Q: What does harmonic transition-state theory on optB88-vdW//rev-vdW-DF2 give for AlH2(CH3)* dissociation to AlH(CH3)* + H* on the CoAl(110) surface exposing both Al and Co (remark: the same calculation in rev-vdW-DF2 missed its lab check on barriers)?
A: The base-10 logarithm of the forward reaction rate constant in s⁻¹ at 200 °C is 13.0, the base-10 logarithm of the forward reaction rate constant in s⁻¹ at 300 °C is 13.0, the base-10 logarithm of the forward reaction rate constant in s⁻¹ at 400 °C is 13.1, the log10 of the reverse reaction rate per site in s⁻¹ at unit coverages and 300 °C is 11.9 and the log10 γ at 300 °C, γ = reaction probability per gas-surface collision is 0.0.

Q: What does rev-vdW-DF2 give for the reaction Sc(Me-amd)3(g) + 3 Al(CH3)3(g) → Al3Sc(s) + 3 CH3CHNCH3(g) + 9/2 C2H4(g) + 3 HCN(g) + 6 H2(g) (Me-amd: N,N'-dimethylacetamidinate) (remark: this method missed its lab check, putting depositions too far uphill)?
A: The reaction energy (electronic) is 12.69 eV, the ΔrG at 200 °C, pi = 1 bar for every gas is 3.93 eV, the ΔrG at 300 °C, pi = 1 bar for every gas is 2.40 eV and the ΔrG at 400 °C, pi = 1 bar for every gas is 0.89 eV.

Task: estimate the r2SCAN+rVV10 result for a SrTiO3/BaZrO3 superlattice (perovskite structure, (110) orientation) (2/2 periodicity in cation planes, mechanically free, P2 space group, pseudocubic axes chosen so that a ≤ b) (remark: not checked against measurements; its symmetry isn't settled).
Answer: length of lattice vector a 4.031 Å, lattice constant b 4.037 Å, length of lattice vector c 4.130 Å, volume per f.u. 67.20 Å^3 and mean angle subtended at a shared anion by adjacent octahedral cations 172.4 °

Q: What does r2SCAN+rVV10 give for the reaction OH* + ethanedithiol → C2H5S2* + H2O (ethanedithiol = 1,2-ethanedithiol) on amorphous HfO2 with 6.7 OH/nm² (simulation cell cross-section 1.19 nm²) (remark: not checked against measurements; one patch of a glass that a learned potential made; the product isn't quite the equation's)?
A: The reaction energy before product desorption, relative to the separated reactants is -0.73 eV and the reaction energy including product desorption, relative to the separated reactants is -0.25 eV.